First-principles data

## AlSbO$_4$ [C222$_1$, no. 20], pressurized to 1.5 GPa
r2SCAN+D3(BJ) results
remark: doubtful: it includes the strain energy of another functional's geometry
H − H(P3121): 37.33 meV/atom